Simulation summary

We ran r2SCAN+rVV10 on a (102)-oriented MgGa2SnAs4 surface [No. 121] and found that its IP is 5.19 eV. When Sc2InN [No. 194] (temperature: 750) is calculated with HSE (remark: without scattering by electrons; metallic, and in good metals electrons carry most of the heat; the lattice part leaves out scattering by electrons, so may be too high), the phonon thermal conductivity in the direction of highest conductivity at 750 K from HSE06 Boltzmann transport calculations is 4.34 W/m·K, the average isotopically pure lattice thermal conductivity at 750 K (BTE, HSE06) is 3.85 W/m·K, the phonon thermal conductivity along a at 750 K from the BTE with HSE06 force constants is 4.34 W/m·K, the κ_lat along the b axis at 750 K from the phonon Boltzmann equation in HSE06 is 4.34 W/m·K and the BTE-predicted c-direction phonon thermal conductivity κph at 750 K in HSE06 is 2.87 W/m·K. When KLi3PbO4 [No. 2] is calculated with r²SCAN, the formation energy from the elements is -1.68 eV atom⁻¹. We ran r2SCAN+rVV10 on the (0001) surface of BiAsTeSe2 [R3m] and found that its specific surface energy is 0.19 J/m². When RaSrZr2O6 [P4/mmm] is calculated with r2SCANh, of the electrons alone, at long wavelengths, the refractive index anisotropy (Δn) is 0.001 and the n is 2.048. We ran r²SCAN on CaBi2Te4 [No. 166] and found that its clamped-ion dielectric permittivity ε(∞) is 13.91. We ran r²SCAN on a (100)-oriented sulvanite-type Cu3VTe4 surface and found that its IP is 4.40 eV. When Pr5Si4 [P41212] (wavelength: 633, thickness: 10) is calculated with GGA-PBEsol, the lowest principal plasma energy is 1.11 eV, the Ep,mid/Ep,max of the three principal plasma energies is 0.79, the R at 633 nm is 46 %, the −ε′/ε″ (633 nm) is 0.00, the L* is 73 and the a* value is 1. We ran HSE on BaAs2 [No. 7] and found that its phonon thermal conductivity in the direction of highest conductivity at 300 K from HSE06 Boltzmann transport calculations is 0.43 W/m·K. When CsSmMnSe3 [Cmcm] is calculated with Boltzmann equation in r2SCAN+rVV10 (remark: without scattering by spins), the highest-to-lowest directional ratio of lattice thermal conductivity κl at 300 K obtained by solving the BTE with r2SCAN force constants is 3.41, the minimum principal component of κph(300 K) from the BTE at the r²SCAN level is 0.66 W/m·K and the average κ_lat (r2SCAN+vdW, 300 K) is 1.41 W/m·K. We ran r²SCAN on YAl2Ge2 [P-3m1] and found that its net magnetization is 0.00 μB per atom. We ran HSEsol on ScInTe3 [No. 36] and found that its theoretical bandgap energy is 1.18 eV. When ordered Hf0.5Zr0.5O2 [No. 115] is calculated with r²SCAN, the LTC in the direction of easiest heat flow at 300 K from the phonon Boltzmann equation at the r2SCAN level is 3.91 W/m·K. We ran r²SCAN on Gd2W3O12 [No. 60] (remark: the magnetic order is undecided) and found that its max. atomic moment is 6.86 μ_B, its saturation magnetisation μ_0M_s is 0.00 T and its ferromagnetic stabilization energy relative to the lowest competing magnetic order is 0.0 meV per magnetic atom. When CaP [No. 189] is calculated with r²SCAN, the formation energy from the elements is -1.28 eV atom⁻¹. We ran HSE on ordered MgTe0.2Se0.8 [No. 119] and found that its theoretical direct band gap is 2.98 eV.